Calculated properties

GGA-PBEsol gives Ba₂WTeO₈ (I4̄) (remark: doubtful) a mean nearest-neighbour (NN) distance of tellurium for a coordination number of 4 of 1.839 Å. r²SCAN predicts that ordered Mg₀.₄Cd₀.₄Hg₀.₂Te (C2) has a mean nearest-neighbour (NN) distance of tellurium for a coordination number of 4 of 2.825 Å. GGA-PBEsol gives CaY₂TeSe₃ (Pm) a mean nearest-neighbour (NN) distance of tellurium for a coordination number of 4 of 3.074 Å and a mean nearest-neighbour (NN) distance of selenium for a coordination number of 4 of 2.859 Å. r²SCAN predicts that ordered MgCd₀.₅Zn₀.₅TeO (Pm) has a mean nearest-neighbour (NN) distance of tellurium for a coordination number of 4 of 2.876 Å. GGA-PBE predicts that ordered AgAsS₁.₅Te₁.₅ (Cm) has a mean nearest-neighbour (NN) distance of tellurium for a coordination number of 4 of 2.839 Å. r2SCAN+D3(BJ) predicts that Hg₂TeO₄ (P2/c) has a mean nearest-neighbour (NN) distance of tellurium for a coordination number of 4 of 1.835 Å. GGA-PBE predicts that ordered AgAsS₁.₅TeSe₀.₅ (Cm) has a mean nearest-neighbour (NN) distance of tellurium for a coordination number of 4 of 2.785 Å and a mean nearest-neighbour (NN) distance of selenium for a coordination number of 4 of 2.727 Å.